Computed values

the study of doping limits (r²SCAN+rVV10, against HSE06's band edges) predicts that cubic IrPS in P2_13, No. 198 has a depth of the n-type pinning level below the bottom of the conduction band of -0.14 eV and a p-type dopability limit above the valence band edge of 0.25 eV.
the study of doping limits (r²SCAN, against HSE06's band edges) gives CsV3O8 in P21/m a depth of the n-type pinning level below the bottom of the conduction band of -0.38 eV.